Formula	Space group	Case	Functional	Remark	Result
Sr2Pt2In	C2/c	(010) surface, 5.9 Å film	r²SCAN+SOC	-	average DOS within approximately ±0.2 eV of the Fermi level 0.501 states/eV per atom
orthorhombic Sc6Ru5	No. 71	-	r2SCAN meta-GGA	-	volume 18 A^3/atom
cubic LiCu3ZrTe4	No. 215	-	r2SCAN meta-GGA	-	energy at which optical absorption first reaches 10 per micrometre 2.213 eV; R at 589 nm 34.65 %; RI at 589 nm 3.847; k (589 nm) 0.230; RI at 193 nm 2.118; k (193 nm) 1.564
tetragonal Ca3Cu2O4Br2	No. 139	-	DFT-LDA	-	average DOS within approximately ±0.4 eV of the Fermi level 0.142 states/eV per atom
orthorhombic AuCu5	No. 65	-	r2SCAN meta-GGA	-	average DOS within approximately ±0.2 eV of the Fermi level 0.286 states/eV per atom
tetragonal La3Pd2Si2N3(100) surface	No. 139	7.7 Å film	HSE06 hybrid DFT	-	WF 2.8 eV
magnesium aluminate spinel	-	Ge(Al) defect, 1 in 16	GGA-PBEsol	-	total spin magnetic moment of the cell 0.934 Bohr magnetons; maximum atom-resolved spin moment 0.253 Bohr magnetons
monoclinic Sn3GeSi2(010) surface	No. 8	6.4 Å film, hydrogen-capped	HSE06 hybrid DFT	doubtful: it includes the strain energy of another functional's geometry	surface formation energy with respect to the bulk and H2 molecules 0.243 J m⁻²
trigonal Ca2MgAg3	No. 164	Ta(Ca) defect (site 2 of 3), 1 in 12	r²SCAN+SOC	-	average DOS within approximately ±0.4 eV of the Fermi level 0.520 states/eV per atom
rhombohedral CaHgI2	No. 166	-	GGA-PBEsol	doubtful: it relaxed to a cell whose proportions differ from the given one's by over 8%	single-crystal elastic constant C13 3.99 GPa; single-crystal elastic constant C33 10.33 GPa; single-crystal elastic constant C44 3.68 GPa; polycrystalline Poisson's ratio ν (Hill average) 0.243; longitudinal wave velocity of the polycrystalline aggregate 1.706 km s⁻¹; polycrystalline transverse sound velocity 0.994 km s⁻¹
CsTl2H3F6	C2/m	-	GGA-PBEsol	-	volume 20 A^3/atom
monoclinic WPdAu3	No. 8	-	GGA-PBEsol	-	volume 16 A^3/atom